Calculated properties

Zr5Ti3Co2Ag6 (I4mm); EAM (force field); incompressibility 116 GPa
CaB2O4 (P1); DFT (r2SCAN); computed max. energy gap near E_F 6.662 eV; computed HOMO-LUMO energy gap ΔE_HL 6.662 eV
Ti4ZnInO2 (P-6m2), manganese on the titanium site (Mn_{Ti}) (site 1 of 2), 1-in-16 replacement; hybrid DFT (HSE06) (remark: doubtful: the cells may be in different spin or electronic states, so their differences needn't come from the stated change); substitution energy E_sub 0.77 eV
FePdNi2Pt (P1); DFT-PBEsol; total magnetic moment per atom 0.97 μB/atom
BaSrGa2Al2 (P4mm), Ge substituting for Ga (site 1 of 2), 1 in 8; DFT (LDA) (remark: doubtful: it includes the strain energy of another functional's geometry); substitution energy E_sub -0.14 eV
In5P2As2Sb (Cm), magnesium on the indium site (Mg_{In}) (next to 2 As and 2 P), 1-in-15 replacement; MACE-MPA-0 (machine-learned potential); substitution energy E_sub -0.62 eV
MgVRu2(110) surface (P4/mmm), 8.4 Å slab; r2SCAN+rVV10; DOS near E_F (about ±0.2 eV) 0.760 states/eV per atom
La6GeTe3S2(010) surface (C2/m), 12.9 Å slab; DFT-PBEsol; specific surface energy 0.87 J/m2